Ag3AlGa2O6 (C2/m, #12), uniaxial strain ∥ [001]: +2%, transverse dimensions constant by BLYP => calculated E_g^dir 1.095 eV
HfZrCdAg (P4mm, #99) by r2SCAN+SOC => average volume per atom 20.8 Å³/atom
PtRh2Cd (Cmmm) by r2SCAN meta-GGA (remark: without LO-TO splitting) => top zone-centre optical mode 234 1/cm
MgGa2GeN4 (I-42m, #121) by r2SCAN meta-GGA => softest optical mode frequency at q = 0 (negative if unstable) 208.1 1/cm, isotropic average of the lattice thermal conductivity tensor at 300 K 86.42 W m-1 K-1, phonon thermal conductivity perpendicular to the c-axis at 300 K 86.63 W m-1 K-1, c-axis lattice thermal conductivity at 300 K 86.01 W m-1 K-1, lattice thermal conductivity (κ_xx + κ_yy + κ_zz)/3 at 300 K with one isotope per element 94.19 W m-1 K-1
LiCu2PSe4 (I-42m) by vdW-DF-cx (remark: without LO-TO splitting) => top zone-centre optical mode 366 1/cm
NaICl2 (P63/mmc, #194) by DD-RSH-CAM => calculated bandgap 4.21 eV
SnSiS4 (I-4, #82) by DFT (PBEsol) => B_0 19 GPa
Ba2Cu2CoO2S2 (I4/mmm, #139) by EV93 => net magnetic moment μ 0.24 μ_B/atom
InAlSe2 (C2/c, #15) by r2SCAN meta-GGA => average volume per atom 27.3 Å³/atom
Mn2PtGe (P4/mmm, #123) by PET-OMat-S (machine-learned potential) => average volume per atom 13.9 Å³/atom
K2CdSnS4 (I-42m, #121), external pressure of 6 GPa by HSE06 hybrid DFT => calculated E_g^dir 3.451 eV
Mg3TiRh4 (R-3m, #166) by DFT-LDA => E_f -0.64 eV atom⁻¹